First-principles data

DFT (r2SCAN) predicts that trigonal lanthanum lutetium oxide (P3m1) (-1% uniaxial strain along [0001]) has a volume per atom of 14.5 A^3/atom.